Simulation summary

Task: estimate the r2SCAN result for an O atom (bonded to 4 In; 3.55 Å from the defect) at an O vacancy holding one H (charge -1; as H on metal; the missing O was bonded to 2 In and 1 Zn; nearest metals In at 1.6 Å, In at 1.8 Å, Zn at 2.2 Å, Zn at 2.6 Å and In at 3.4 Å) in amorphous InGaZnO4 with a low mass density of 5.24 g cm⁻³ (remark: such values missed their lab check; a learned potential made the glass; metals trap two of the electrons, and in HSE06 such forms are almost never as stable as charge +1).
Answer: ¹⁷O quadrupolar coupling constant C_Q 2.52 MHz and asymmetry parameter of the nuclear quadrupole interaction 0.28